compound & symmetry & case & theory & remark & result \\
\hline
bare, unpassivated ($\bar{1}$11) surface of the monoclinic polymorph of HfO$_{2}$ & - & C atom (in C5H7O2; bonded to 3 H and C; one of 2 alike) of reacted acetylacetone (enol) (split into C5H7O2 (on Hf) and H (on O)), adsorbate coverage of 0.76 per nm² & r²SCAN ΔSCF on r²SCAN+rVV10 geometries & not checked against measurements; other products may be lower & C 1s binding energy shift referenced to gas-phase 2,4-pentanedione (C bonded to 3 H and C), mean over 2 such atoms -0.79 eV; initial-state part of the C 1s shift (relative to C bonded to 3 H and C in gaseous Hacac, a mean over 2 such atoms) 0.40 eV; final-state (screening) part of the C 1s shift (relative to C bonded to 3 H and C in gaseous Hacac, a mean over 2 such atoms) -1.19 eV \\
gallium nitride & - & Sn incorporated on the Ga sublattice complexed with Be incorporated on the Ga sublattice, charge 0, atom: Be with 4 N at 1.79 to 1.86 Å, part of the defect & r²SCAN ΔSCF & such values missed their lab check, which had only other elements & Be 1s core-level binding energy shift relative to substitutional Be on the Ga site in charge state -1 0.45 eV \\
beta-Si$_{3}$N$_{4}$ (0001) (clean surface) & - & N atom (bonded to 2 C and Sn; N-C 1.44 Å, N-Sn 2.04 Å) of intact adsorbed Sn(NMe2)4, adsorbate coverage of 0.67 per nm² & r²SCAN on r²SCAN+rVV10 geometries & the surface is metastable, as it has a lower form & ground-state partial charge on N from Bader analysis -1.31 e; Bader charge of N with the core hole (hole charge included) -1.20 e; screening electrons gained by the adsorbate with the core hole (Bader count, which overstates charge transfer) 0.21 \\
gallium phosphide & - & interstitial H atom complexed with Si incorporated on the Ga sublattice, charge +1, spin 1/2, about C3v symmetry, nucleus: Ga with 4 P at 2.35 to 2.36 Å, 5.68 Å from the atom with the most spin, mean of 3 alike & DD-PBE0 on HSE06 geometries & this charge is never the stable one; the isotropic part lacks core polarization & Fermi contact term for ⁶⁹Ga 33.0 MHz; dipolar hyperfine coupling T(⁶⁹Ga) (A∥ = A$_{iso}$ + 2T) 2.24 MHz \\
cubic yttrium oxide & Ia$\bar{3}$ & F incorporated on the O sublattice, μ$_{tot}$(q = +1) = 0 μB, μ$_{tot}$(q = 0) = 1 μB & r²SCAN + one-dimensional multiphonon theory with HSE06 coupling & from an extrapolated curve; such values missed their lab check badly, and real capture can be far faster & electron trapping cross-section at 300 K, direct multiphonon mechanism, trap charge +1 before capture 6.6e-15 cm² \\
Al(CH$_{3}$)$_{2}$Cl* on Al$_{3}$Ta(110) (Al-terminated) with 5.7 I per nm² pre-adsorbed & - & simulation cell of 1.4 nm² in the surface plane & optB88-vdW//rev-vdW-DF2 & the same calculation in rev-vdW-DF2 missed its lab check on clean surfaces & surface binding energy of the adsorbate, E$_{b}$ (negative if bound) -1.15 eV \\
amorphous Ga-Zn oxide (Ga:Zn = 1:1) & - & Ga atom (bonded to 4 O; 3.39 Å from the defect) at an O vacancy (charge 0; the missing O was bonded to 2 Ga and 1 Zn; nearest metals Ga at 1.4 Å, Zn at 1.9 Å, Ga at 2.0 Å, Ga at 3.3 Å and Ga at 3.4 Å) & r²SCAN & such values missed their lab check; a learned potential made the glass & ⁷¹Ga NMR quadrupolar coupling parameter C_Q -12.0 MHz; EFG tensor asymmetry 0.88 \\
ScF3(100) at its fivefold site & - & reaction Sc* + F* + CF3COOH(g) → Sc(CF3COO)* + HF(g) at a top Sc atom (originally bonded to 5 F), 1.62 nm² cell & ωB97M-V//r²SCAN+rVV10 & not checked against measurements; includes a rearrangement of the surface & reaction energy of ligand uptake -0.82 eV \\